Simulation summary

- C₁₂H₁₁NO₃S₂ (space group #4): r2SCAN+rVV10 shifted to the HSE06 gap n∞ 1.78, ε_inf 3.18, real part of the complex refractive index at 589 nm 1.84, long-wavelength birefringence 0.255, optical birefringence at 589 nm 0.304, Abbe's number 18
- strontium bismuth oxide (Sr₄Bi₂O) (space group #139): r2SCAN+rVV10 shifted to the HSE06 gap n∞ 2.84, ε_inf 8.09, real part of the complex refractive index at 589 nm 3.53, long-wavelength birefringence 0.102, optical birefringence at 589 nm 0.173, E_onset (direct absorption, α = 1/μm) 1.61 eV
- AgGaSe2 (space group P-4m2): r2SCAN+rVV10 shifted to the HSE06 gap n∞ 2.74, ε_inf 7.53, real part of the complex refractive index at 589 nm 2.89, long-wavelength birefringence 0.062, optical birefringence at 589 nm 0.390, E_onset (direct absorption, α = 1/μm) 0.97 eV [experimental value: AgGaSe2 (I-42d): electronic permittivity = 6.8 (298 K), size of the birefringence = 0.033 (single crystal, negative (ne < no)); AgGaSe2 (chalcopyrite, I-42d): refractive index = 2.57]
- H₂Cl₂Br₂ (space group #2): r2SCAN+rVV10 shifted to the HSE06 gap n∞ 1.86, ε_inf 3.45, real part of the complex refractive index at 589 nm 1.92, long-wavelength birefringence 0.668, optical birefringence at 589 nm 0.789, E_onset (direct absorption, α = 1/μm) 3.79 eV
- Zn2(O2)F4 (space group C2/m): r2SCAN+rVV10 shifted to the HSE06 gap n∞ 1.40, ε_inf 1.97, real part of the complex refractive index at 589 nm 1.41, long-wavelength birefringence 0.117, optical birefringence at 589 nm 0.122, Abbe's number 70
- Al₄Sr₁₁BaO₁₆F₄ (space group #89): r2SCAN shifted to the HSE06 gap n∞ 1.76, ε_inf 3.10, real part of the complex refractive index at 589 nm 1.78, long-wavelength birefringence 0.011, optical birefringence at 589 nm 0.012, Abbe's number 52
- GaCaSrGeN (space group #11): r2SCAN shifted to the HSE06 gap n∞ 3.30, ε_inf 10.9, real part of the complex refractive index at 589 nm 3.30, long-wavelength birefringence 0.794, optical birefringence at 589 nm 0.877, E_onset (direct absorption, α = 1/μm) 1.49 eV
- Ba4Si3Br2 (space group P21/c): r2SCAN+rVV10 shifted to the HSE06 gap n∞ 3.50, ε_inf 12.3, real part of the complex refractive index at 589 nm 3.20, long-wavelength birefringence 0.390, optical birefringence at 589 nm 0.202, E_onset (direct absorption, α = 1/μm) 0.74 eV
- sodium cadmium titanium oxide (Na₂CdTiO₄) (space group #82): r2SCAN shifted to the HSE06 gap n∞ 1.77, ε_inf 3.14, real part of the complex refractive index at 589 nm 1.81, long-wavelength birefringence 0.017, optical birefringence at 589 nm 0.019, Abbe's number 32
- Ba₃Sb₂P₄O₁₆ (space group #15): r2SCAN shifted to the HSE06 gap n∞ 1.77, ε_inf 3.12, real part of the complex refractive index at 589 nm 1.79, long-wavelength birefringence 0.047, optical birefringence at 589 nm 0.052, Abbe's number 45
- strontium cobalt nitride (Sr₅Co₂N₄) (space group #130): r2SCAN shifted to the HSE06 gap n∞ 2.55, ε_inf 6.48, real part of the complex refractive index at 589 nm 2.47, long-wavelength birefringence 0.045, optical birefringence at 589 nm 0.363, E_onset (direct absorption, α = 1/μm) 1.46 eV
- SrXe₃F₁₈P₂ (space group #12): r2SCAN+rVV10 shifted to the HSE06 gap n∞ 1.54, ε_inf 2.37, real part of the complex refractive index at 589 nm 1.56, long-wavelength birefringence 0.125, optical birefringence at 589 nm 0.136, Abbe's number 47